Calculated properties

Within HSE06 on r2SCAN geometries, a Zn atom (bonded to 5 O at 2.02 to 2.27 Å) in amorphous In-Zn-O with In:Zn = 1:5 (defect-free, quenched sample 5) (remark: such values missed their lab check; a learned potential made the glass) is found to have a ⁶⁷Zn C_Q of -15.1 MHz.

A Zn atom (with a share of the trapped electrons; neighbours O at 1.94, 2.02 and 2.20 Å; nearest metal Ga at 2.60 Å; 1.49 Å from the defect) at an O vacancy (charge 0; the missing O was bonded to 1 Ga and 3 Zn; nearest metals Zn at 1.5 Å, Ga at 1.7 Å, Zn at 2.2 Å, Zn at 2.2 Å and Zn at 3.3 Å) in amorphous Ga-Zn oxide (Ga:Zn = 1:2) was studied in LAK on r2SCAN geometries (remark: such values missed their lab check; a learned potential made the glass), where its ⁶⁷Zn C_Q equals 22.5 MHz and its electric field gradient asymmetry parameter equals 0.59.

Within HSE06 on r2SCAN geometries, a Zn atom (with a share of the trapped electrons; neighbours O at 1.92, 1.94 and 2.01 Å; nearest metal Zn at 2.47 Å; 4.43 Å from the defect) at interstitial H (charge -1; as a hydroxyl; nearest metals Ga at 2.2 Å, Ga at 2.5 Å, Zn at 2.6 Å, Zn at 2.6 Å and Zn at 2.9 Å) in amorphous Ga-Zn-O with Ga:Zn = 1:5 (remark: such values missed their lab check; a learned potential made the glass; it may ionize in a larger cell; metals trap two of the electrons, and in HSE06 such forms are almost never as stable as charge +1) is found to have a ⁶⁷Zn C_Q of -23.3 MHz and an electric field gradient asymmetry parameter of 0.76.

A Zn atom (bonded to 4 O; 3.74 Å from the defect) at an O vacancy with one H 2.7 Å away (charge -1; as H on metal; the missing O was bonded to 1 In, 1 Ga and 1 Zn; the metals nearest to the vacant site are Ga at 1.6 Å, Zn at 1.7 Å, In at 2.3 Å, Zn at 3.2 Å and Zn at 3.7 Å) in amorphous 5:1:6 indium-gallium-zinc oxide was studied in DFT (r2SCAN) (remark: such values missed their lab check; a learned potential made the glass; it may ionize in a larger cell; metals trap two of the electrons, and in HSE06 such forms are almost never as stable as charge +1), where its ⁶⁷Zn C_Q equals 28.3 MHz and its electric field gradient asymmetry parameter equals 0.48.

A Zn atom (bonded to 5 O at 1.93 to 2.37 Å) in amorphous 3:2:1 indium-gallium-zinc oxide (defect-free, quenched sample 6) was studied in HSE06 on r2SCAN geometries (remark: such values missed their lab check; a learned potential made the glass), where its ⁶⁷Zn C_Q equals 30.8 MHz.

A Zn atom (bonded to 4 O; 2.54 Å from the defect) at an O vacancy (charge +2; the missing O was bonded to 2 In and 2 Zn; nearest metals Zn at 2.1 Å, In at 2.2 Å, In at 2.3 Å, Zn at 2.5 Å and Ga at 2.7 Å) in a-InGaZnO$_4$ (cooling rate 3 K/ps) was studied in DFT (r2SCAN) (remark: such values missed their lab check; a learned potential made the glass; includes a lasting rearrangement of the glass), where its ⁶⁷Zn C_Q equals 24.2 MHz and its electric field gradient asymmetry parameter equals 0.72.

Within LAK on r2SCAN geometries, a Zn atom (bonded to 4 O; 2.87 Å from the defect) at interstitial H (charge -1; as H on metal; nearest metals Zn at 1.8 Å, In at 1.9 Å, Ga at 2.9 Å, Zn at 2.9 Å and In at 3.1 Å) in amorphous 1:4:1 indium-gallium-zinc oxide (remark: such values missed their lab check; a learned potential made the glass; usually not the lowest form at this charge) is found to have a ⁶⁷Zn C_Q of 15.8 MHz.

Within DFT (r2SCAN), a Zn atom (bonded to 4 O; 3.70 Å from the defect) at an O vacancy (charge 0; the missing O was bonded to 2 In and 2 Zn; nearest metals In at 1.3 Å, Zn at 2.1 Å, In at 2.4 Å, Zn at 3.1 Å and Zn at 3.1 Å) in amorphous 2:1:3 indium-gallium-zinc oxide (remark: such values missed their lab check; a learned potential made the glass) is found to have a ⁶⁷Zn C_Q of 29.9 MHz and an electric field gradient asymmetry parameter of 0.12.

Within DFT (r2SCAN), a Zn atom (bonded to 4 O; to 3 O without the defect; 3.73 Å from the defect) at an O vacancy holding two H (charge 0; as two H on metals; the missing O was bonded to 2 In and 1 Zn; nearest metals Zn at 1.8 Å, In at 1.9 Å, In at 2.4 Å, In at 3.1 Å and Zn at 3.6 Å) in amorphous In-Zn oxide (In:Zn = 1:2) (remark: such values missed their lab check; a learned potential made the glass) is found to have a ⁶⁷Zn C_Q of 44.6 MHz and an electric field gradient asymmetry parameter of 0.12.

Within LAK on r2SCAN geometries, a Zn atom (bonded to 3 O; to 4 O without the defect; 3.47 Å from the defect) at an O vacancy with one H 2.6 Å away (charge -1; as H on metal; the missing O was bonded to 3 In; the metals nearest to the vacant site are In at 1.9 Å, In at 2.2 Å, In at 2.3 Å, In at 2.9 Å and Zn at 3.2 Å) in amorphous 10:1:1 indium-gallium-zinc oxide (remark: such values missed their lab check; a learned potential made the glass; it may ionize in a larger cell; metals trap two of the electrons, and in HSE06 such forms are almost never as stable as charge +1) is found to have a ⁶⁷Zn C_Q of 51.1 MHz.

Within DFT (r2SCAN), a Zn atom (bonded to 3 O; to 4 O without the defect; 2.85 Å from the defect) at an O vacancy holding one H (charge +1; as H on metal; the missing O was bonded to 2 Ga and 1 Zn; nearest metals Ga at 1.7 Å, Zn at 2.2 Å, Ga at 2.2 Å, Zn at 2.8 Å and Ga at 3.2 Å) in amorphous 2:3:1 indium-gallium-zinc oxide (remark: such values missed their lab check; a learned potential made the glass; includes a lasting rearrangement of the glass) is found to have a ⁶⁷Zn C_Q of 44.7 MHz and an electric field gradient asymmetry parameter of 0.16.

A Zn atom (bonded to 3 O and 1 H; to 4 O without the defect; 1.68 Å from the defect) at an O vacancy holding two H (charge +2; as one H on metal and a hydroxyl; the missing O was bonded to 4 Zn; nearest metals Zn at 1.8 Å, Zn at 2.1 Å, Zn at 2.7 Å, Zn at 2.9 Å and Ga at 3.5 Å) in amorphous 1:3:6 indium-gallium-zinc oxide was studied in LAK on r2SCAN geometries (remark: such values missed their lab check; a learned potential made the glass), where its ⁶⁷Zn C_Q equals -10.6 MHz.